First-principles data

Within PET-OMat-S (machine-learned potential), orthorhombic BaH2(001) in Pnma (slab thickness = 7.8 Å) is found to have a specific surface energy of 0.4 J m-2.

tetragonal ZrO2(100) (slab thickness = 3.6 Å) was studied in PBEsol, where its specific surface energy equals 0.9 J m-2. As measured, ZrO2 (tetragonal, P42/nmc) has a mean surface energy of 0.9 J/m² (powder, nanostructure, surface enthalpy, nanocrystalline, area from XRD crystallite size, oxide melt solution calorimetry).

cubic CdO(110) in F-43m (slab thickness = 10.9 Å) was studied in optB88-vdW, where its specific surface energy equals 0.9 J m-2. In experiments on CdO (Fm-3m), the mean surface energy is 0.5 J/m² (rough surface enthalpy from heat of dissolution of powder, heat of solution calorimetry).

The (10-10) surface of wurtzite GaAs in P63mc (6.9 Å film) was studied in RPBE+D3 (remark: doubtful: it includes the strain energy of another functional's geometry), where its specific surface energy equals 0.7 J m-2. Experiment gives GaAs (F-43m) a surface energy of 0.87 J/m² ((110) face, fracture energy, fracture experiments).

Within r2SCAN+rVV10, tetragonal TaSiAs(100) in P4/nmm (slab thickness = 5.2 Å) (remark: doubtful: it includes the strain energy of another functional's geometry) is found to have a specific surface energy of 2.4 J m-2.

Within rev-vdW-DF2, tetragonal HfO2(100) (slab thickness = 7.1 Å) (remark: doubtful: it includes the strain energy of another functional's geometry) is found to have a specific surface energy of 1.6 J m-2.

Within PET-OMat-S (machine-learned potential), rutile VO2(100) (slab thickness = 9.2 Å) is found to have a specific surface energy of 1.0 J m-2.

Within PBEsol, the (10-10) surface of Cd6Te5Se in P31m (6.9 Å film) (remark: doubtful: it includes the strain energy of another functional's geometry) is found to have a specific surface energy of 0.3 J m-2.

The (11-20) surface of In4AlN2Sb3 in R3m (6.2 Å film) was studied in PBEsol (remark: doubtful: it includes the strain energy of another functional's geometry), where its specific surface energy equals 0.4 J m-2.

tetragonal CoNiAl2(110) in P4/mmm (slab thickness = 6.0 Å) was studied in PBE (remark: doubtful: it includes the strain energy of another functional's geometry), where its specific surface energy equals 1.8 J m-2.

B1 LuS(110) (slab thickness = 9.4 Å) was studied in PBE (remark: doubtful: it includes the strain energy of another functional's geometry), where its specific surface energy equals 1.1 J m-2.

Within PBEsol, trigonal ordered MnS0.5Se0.5(11-20) in P3m1 (slab thickness = 4.0 Å) (remark: not the ground state) is found to have a specific surface energy of 0.4 J m-2.

Within PBEsol, trigonal Ga2AlAsSb2(11-20) in P3m1 (slab thickness = 8.5 Å) is found to have a specific surface energy of 0.6 J m-2.

rhombohedral ordered In0.2Al0.8P0.6As0.4(11-20) in R3m (slab thickness = 6.0 Å) was studied in PBE, where its specific surface energy equals 0.8 J m-2.

Within PBE, the (100) surface of MgCuO2 in Pmn21 (5.0 Å film) (remark: doubtful: it includes the strain energy of another functional's geometry) is found to have a specific surface energy of 1.1 J m-2.

Within PET-OMAD-S (machine-learned potential), the (001) surface of ZnWO4 in P2/c (5.0 Å film) is found to have a specific surface energy of 0.7 J m-2.